First-principles data

Co5Mn3 in Pmm2
functional: v2-sregTM
remark: doubtful
density of states within about 0.4 eV of the Fermi level: 1.141 states/eV per atom
spin polarisation near the Fermi level: -12.81 %
largest spin moment on one atom: 1.592 μB

In8IrCu3 in Pm-3m
functional: hybrid DFT (HSE06)
energy of formation: -0.11 eV/atom

Al2CuAu4Mg in R-3m, (10-10) slab, 3.9 Å thick layer
functional: PET-OMAD-S (machine-learned potential)
surface energy: 1.13 J/m2

Al5Au7 in C2/m
functional: DFT (LDA)
density of states within about 0.4 eV of the Fermi level: 0.276 states/eV per atom